Q: What does PBEsol give for monoclinic ordered Sc0.8In0.2N in C2/m (uniaxially strained by -1.5% along [010])?
A: The harmonic mean of the directional hole effective masses is 0.512 m_e, the strain-induced change in total energy is 3.076 meV per atom and the uniaxial stress σ (positive in tension) is -5.807 GPa.

As measured, unstrained GaP (F-43m) has a smallest direct gap of 2.78 eV (298 K, at zone centre).
Task: estimate the LDA result for zinc-blende gallium phosphide in F-43m (uniaxial ε_[110] = +2%, ε_⊥ = 0).
Answer: computed minimum vertical band gap 1.745 eV

Task: estimate the PBE result for monoclinic V2TaTiC4 in P2/c ((100)-plane biaxial strain: +1.5%, cell clamped out of plane).
Answer: mean nearest-neighbour distance 2.131 Å, shortest V–X distance (X in the first shell) 2.104 Å and longest center-to-vertex distance in the V coordination polyhedron 2.172 Å

Q: What does PBE give for orthorhombic PbSnSTe in Pmm2 ((001)-plane biaxial strain: +1%, cell clamped out of plane)?
A: The strain-induced change in total energy is 1.870 meV per atom and the ⟨σ_∥⟩ (tension positive) is 0.909 GPa.